Calculated properties

## Li2Ni2Ga2Al (#166)
DFT-r2SCAN results
enthalpy of formation: -0.4 eV atom⁻¹

## sodium hexafluoroscandate (#206)
r2SCAN+rVV10 results
magnetic moment per atom: 0.0 Bohr magnetons per atom

## NaBi4S7 (#164)
r2SCAN+rVV10 results
shear modulus: 18 GPa
Young's modulus (Y): 46 GPa

## La3ScO (#221)
r2SCAN+rVV10 results
density: 5.97 g/cm3
E_hull (compound itself excluded from the hull): 55 meV/atom
cohesive energy of the solid: 5.20 eV atom⁻¹
D(EF): 0.81 per eV per atom

## TiW7Se8S8 (#156)
r2SCAN+D4 results
bulk elastic modulus: 53 GPa

## SrHf(BO3)2 (R-3)
DFT-HSE06 results
calculated band gap Eg: 7.0 eV

## Li3PtAl (R3m), (0001) surface
DFT-r2SCAN results
surface energy: 0.7 J/m2

## KC2HO2N10·H2O (P21/c)
DFT-HSE06 results
calculated band gap Eg: 4.4 eV

## (001)-oriented Pt2GeSi surface (#11), sites: 2
RPA, on RPBE's structures results
H adsorption energy (RPA): -0.20 eV
RPA adsorption energy of CO: -0.58 eV
atomic hydrogen adsorption energy minus CO adsorption energy within the random-phase approximation (RPA): 0.39 eV

## TaW10Mo3As (#99)
DFT-r2SCAN results
elongation of the Wulff shape: 1
equilibrium crystal shape (ECS) flatness: 12.44
Wulff area ratio A_{hkl}/A_total for the dominant form: 87 %
weighted surface energy of the Wulff shape: 0.61 J/m2
degree of sphericity of the equilibrium crystal habit: 0.39

## (001)-oriented MgTi2N2 surface (#129)
DFT-r2SCAN results
molecular H2O adsorption energy (DFT, r2SCAN): -0.46 eV

## ScAu2Ga (#38)
DFT-r2SCAN results
density: 11.28 g/cm3
E_hull (compound itself excluded from the hull): 132 meV/atom
cohesive energy of the solid: 3.99 eV atom⁻¹
D(EF): 0.41 per eV per atom